Simulation summary

Formula  Space group  Theory  Result
ScAsSe  #139  r²SCAN  luminous transmittance of a 10 nm thick film 30 %
SrPtAs (strontium platinum arsenide)  #187  r²SCAN  luminous transmittance of a 10 nm thick film 50 %
Sc$_4$CSb$_2$N  #164  r²SCAN  luminous transmittance of a 10 nm thick film 33 %
Sc$_4$GeN$_2$S  #187  r²SCAN  luminous transmittance of a 10 nm thick film 37 %
Ba$_4$Nb$_3$O$_{10}$ (barium niobium oxide)  #139  r²SCAN  luminous transmittance of a 10 nm thick film 96 %; width of the hyperbolic region 0.00 eV
BaCuBiAs (barium copper bismuth arsenide)  #129  r2SCAN+rVV10  luminous transmittance of a 10 nm thick film 57 %
LaYTe$_6$ (lanthanum yttrium telluride)  #38  r2SCAN+rVV10  luminous transmittance of a 10 nm thick film 57 %
TaS2  R-3m  r2SCAN+rVV10  luminous transmittance of a 10 nm thick film 52 %